First-principles data

| Formula | Symmetry | System | Method | Remark | Result |
|---|---|---|---|---|---|
| In2Ga5Bi7 | R3m | - | LAK | - | density of states within about 0.4 eV of the Fermi level 0.104 states/eV per atom |
| Ir3Rh3Pt2Al8 | Fmm2 | Fmm2 ordering, 43% unlike pairs | HSE06 | - | density of states within about 0.4 eV of the Fermi level 0.203 states/eV per atom |
| Mn7Fe2O6 | C2/m | at the lattice parameters of Mn7Ga2O6 | PBEsol | - | density of states within about 0.4 eV of the Fermi level 0.668 states/eV per atom; spin polarisation near the Fermi level 33.21 %; largest spin moment on one atom 3.110 μB |
| Ta6ON5 | I4/mmm | - | SCAN | - | density of states within about 0.4 eV of the Fermi level 0.501 states/eV per atom |
| Pb2CdSnTe4 | Cccm | +0.8% axial strain in the [100] direction | r2SCAN | - | density of states within about 0.4 eV of the Fermi level 0.075 states/eV per atom; energy relative to the unstrained cell 0.301 meV/atom; uniaxial stress, positive in tension 0.409 GPa |
| ZrTiMn2Co2 | C2221 | - | r2SCAN | doubtful | density of states within about 0.4 eV of the Fermi level 0.804 states/eV per atom; spin polarisation near the Fermi level -17.66 %; largest spin moment on one atom 2.559 μB |
| Hf2Zr2S5Te3 | Pm | -2.4% uniaxial strain along [001] | rev-vdW-DF2 | - | density of states within about 0.4 eV of the Fermi level 0.194 states/eV per atom; energy relative to the unstrained cell 4.955 meV/atom; uniaxial stress, positive in tension -2.508 GPa |
| In2GaAs3 | C2/m | at 2 GPa | HSE06 | - | density of states within about 0.4 eV of the Fermi level 0.248 states/eV per atom |
| ordered MnAl0.5Ga0.5Ge | Imma | FM | PBEsol | - | density of states within about 0.4 eV of the Fermi level 0.545 states/eV per atom; spin polarisation near the Fermi level -42.15 %; largest spin moment on one atom 1.703 μB |
| GdPdBi | P4/nmm | - | PBEsol | - | density of states within about 0.4 eV of the Fermi level 0.797 states/eV per atom; spin polarisation near the Fermi level -29.54 %; largest spin moment on one atom 6.866 μB; energy relative to the F-43m order 486.9 meV/atom |
| La8P4Se2S | C2/m | - | HSE06 | - | density of states within about 0.4 eV of the Fermi level 0.422 states/eV per atom |
| NaRuFeP2 | C2 | - | WC | - | density of states within about 0.4 eV of the Fermi level 0.526 states/eV per atom |
| IrCoPbO6 | P-31m | - | PBEsol | - | density of states within about 0.4 eV of the Fermi level 0.685 states/eV per atom; spin polarisation near the Fermi level -15.15 %; largest spin moment on one atom 0.467 μB |
| W2Fe3As | P63/mmc | on the lattice of W2Fe3P | r2SCAN | - | density of states within about 0.4 eV of the Fermi level 0.682 states/eV per atom; spin polarisation near the Fermi level -14.37 %; largest spin moment on one atom 2.441 μB |
| SrPb3 | R-3m | - | LDA | - | density of states within about 0.4 eV of the Fermi level 0.521 states/eV per atom |
| ScNb2O6 | P2_1 | - | SOGGA | - | density of states within about 0.4 eV of the Fermi level 0.401 states/eV per atom |
| TiNiPt2AlGa | Pmm2 | Pmm2 ordering, 50% unlike pairs | r2SCAN+rVV10 | - | density of states within about 0.4 eV of the Fermi level 0.620 states/eV per atom |
| Pd2NCl | P-6m2 | - | PBEsol | - | density of states within about 0.4 eV of the Fermi level 0.859 states/eV per atom |
| Ta2OsIr2NiZn2 | C222 | P = 15 GPa | r2SCAN | - | density of states within about 0.4 eV of the Fermi level 0.379 states/eV per atom |
| BaFePtP2 | F222 | -4.5% axial strain in the [110] direction | r2SCAN | - | density of states within about 0.4 eV of the Fermi level 0.590 states/eV per atom; largest spin moment on one atom 2.295 μB |
| Zr4NiPt3Ge4 | Pm | - | PBEsol | - | density of states within about 0.4 eV of the Fermi level 0.331 states/eV per atom |
| PdCu6Al7 | P2/m | - | vdW-DF | - | density of states within about 0.4 eV of the Fermi level 0.235 states/eV per atom |
| Mn2FePtNi4Pd4 | P1 | - | r2SCAN | - | density of states within about 0.4 eV of the Fermi level 0.541 states/eV per atom; spin polarisation near the Fermi level -43.77 %; largest spin moment on one atom 3.889 μB |
| Pt3Ni5Ge3Si5 | Cm | P = 3 GPa | HISS | - | density of states within about 0.4 eV of the Fermi level 0.219 states/eV per atom |